the boron impurity occupying silicon site 1 in plane 3, surrounded by 4 Si, at an amorphous Ti0.50Si0.50 contact on silicon (sample 26) was studied in a tunnelling model on r2SCAN (our DFT code, on VASP's structure, k points: 4), where its log10 of the contact resistivity in Ω cm² equals -9.04.
Within a tunnelling model on HSE06+SOC, Ga for Si in the film (site 1, with 2 Ge and 2 Si as neighbours) at a contact of amorphous Ti0.50(Si,Ge)0.50 on Si0.5Ge0.5, sample 11 is found to have a log10 of the contact resistivity in Ω cm² of -9.15.
Within a tunnelling model on r2SCAN (VASP, unrelaxed), the sulfur impurity occupying silicon site 1 in plane 2, surrounded by 4 Si, at an amorphous Ti0.50Si0.50 contact on silicon (sample 14) is found to have a log10 of the contact resistivity in Ω cm² of -9.44.
Within a tunnelling model on r2SCAN (VASP, unrelaxed), Se_Ge at the a-Ti0.50(Si,Ge)0.50/Si0.5Ge0.5 interface (wide sample 3, plane 1, site 7, neighbors: 3 Ti, 2 Ge, 1 Si) is found to have a log10 of the contact resistivity in Ω cm² of -9.09.
Within a tunnelling model on r2SCAN (VASP, relaxed), substitutional P on Ge site 3 of plane 3, with 1 Ge and 3 Si nearest neighbors, in sample 4 of an amorphous Ti0.50(Si,Ge)0.50 contact to Si0.5Ge0.5 is found to have a log10 of the contact resistivity in Ω cm² of -9.31.
Within a tunnelling model on r2SCAN (VASP, relaxed), the arsenic impurity occupying silicon site 1 in plane 4, surrounded by 4 Si, at an amorphous Ti0.50Si0.50 contact on silicon (sample 11) is found to have a log10 of the contact resistivity in Ω cm² of -9.45.
Within a tunnelling model on r2SCAN (VASP, relaxed), the P dopant occupying Si site 4 in plane 2 of an amorphous Ti0.50Si0.50 contact to Si (3 Ti and 3 Si nearest neighbors, sample 17) is found to have a log10 of the contact resistivity in Ω cm² of -9.30.
As for Ge in plane 1 (site 2, with 2 Ge and 2 Si as neighbours) at a contact of amorphous Ti0.50(Si,Ge)0.50 on Si0.5Ge0.5, sample 7 was studied in a tunnelling model on r2SCAN (VASP, relaxed), where its log10 of the contact resistivity in Ω cm² equals -9.37.
S replacing Ge in layer 3 at an amorphous Ti0.62(Si,Ge)0.38 contact to Si0.5Ge0.5 (sample 3, site 3, nearest neighbours: 1 Ti, 1 Ge, 2 Si) was studied in a tunnelling model on HSE06 (VASP, unrelaxed), where its log10 of the contact resistivity in Ω cm² equals -9.38.
In for Si in plane 3 (site 2, with 4 Si as neighbours) at a contact of amorphous Ti0.33Si0.67 on Si, sample 3 was studied in a tunnelling model on r2SCAN (VASP, relaxed), where its log10 of the contact resistivity in Ω cm² equals -9.18.
Within a tunnelling model on HSE06+SOC, P replacing Si in the amorphous layer at the Ni0.50Si0.50/Si interface (site 4, 6-fold Ni coordination, sample 2) is found to have a log10 of the contact resistivity in Ω cm² of -8.80.
Within a tunnelling model on HSE06+SOC, Al for Si in plane 2 (site 3, with 1 Ti and 4 Si as neighbours) at a contact of amorphous Ti0.62Si0.38 on Si, sample 1 is found to have a log10 of the contact resistivity in Ω cm² of -8.99.